First-principles data

## Ba4Ru3O10 (space group Cmce)
BEEF-vdW results
isotropic shear modulus: 41.4 GPa
isotropic Young's modulus: 108 GPa
isotropic Poisson ratio ν: 0.306
c$_{11}$: 159 GPa
c$_{12}$: 67.7 GPa
c$_{13}$: 55.4 GPa